Computed values

At the r2SCAN level, Ba4SrGa5Sn(10-10) (P-6m2) (Ga termination above Ba2Sn) shows a work function of 2.68 eV.
According to r2SCAN, ZrTi2Al4(1 1 0) (I4/mmm) (ZrAl2 termination above Al) has a work function of 4.21 eV.
At the r²SCAN with HSE06 band edges level, a carbon substitutional on oxygen in Mg3Nb6O11 (P-3m1) (Wyckoff 3f, x = 0.5, y = 0, z = 0.5, most favourable chemical potentials for this defect) (remark: further charges may be stable) shows a formation energy E_f of the defect with charge 0 for a Fermi level at the top of the valence band of 2.08 eV, a formation energy E_f of the defect with charge -1 for a Fermi level at the top of the valence band of 2.85 eV and a formation energy E_f of the defect with charge -2 for a Fermi level at the top of the valence band of 3.91 eV.
At the r2SCAN level, TiRh4Zn2Al(1 0 1) (P4/mmm) (half a plane of Zn termination above 2 Rh) shows an outward relaxation of surface Zn atoms relative to the slab center of -0.06 Å.